Simulation summary

| crystal | case | method | remark | barrier out of a deeper well on the path [meV per 5-atom cell] |
|---|---|---|---|---|
| monolayer Ga₂Se₃ in the α-In₂Se₃ structure | ε_xx = ε_yy = +1%, uniform P → −P switching in a fixed cell | r2SCAN meta-GGA | not checked against measurements; rough | 26 |
| an α-In2Se3-type monolayer of In2Se3 | at -4% biaxial strain, uniform polarization reversal at fixed lattice | r2SCAN+rVV10 | not checked against measurements; rough | 101 |